{"compound": "CaGaSn", "space_group": "No. 194", "system": "external pressure of 3 GPa", "method": "HSE06", "calculated energy gap [eV]": 0.00}
{"compound": "RbNa2Au3BiAs", "space_group": "No. 160", "method": "HSE06", "calculated energy gap [eV]": 0.78}
{"compound": "Rb2SnSe2O8", "space_group": "No. 166", "method": "HSE06", "calculated energy gap [eV]": 4.44}
{"compound": "Rh4BiP3S4", "space_group": "R3", "method": "MS0", "calculated energy gap [eV]": 1.42}
{"compound": "HfPdCuIn", "space_group": "No. 216", "method": "MS2", "calculated energy gap [eV]": 0.00}
{"compound": "CaAlNO", "space_group": "Pca21", "method": "HSE06", "calculated energy gap [eV]": 3.54}
{"compound": "ordered Cs0.5Rb1.5PdH4", "space_group": "No. 81", "system": "external pressure of 4 GPa", "method": "HSE06", "calculated energy gap [eV]": 4.26}
{"compound": "AgNiCuAl", "space_group": "No. 47", "method": "HSE06", "calculated energy gap [eV]": 0.00}